DFT results

Formula	Functional	Lattice energy of the crystal (UL) [kJ mol⁻¹]	Molar volume [cm³/mol]
CHI3 system	VASP (PBE-TS)	79.6	92.5
SiHFBr2 system	VASP (PBE-MBD)	35.5	76.2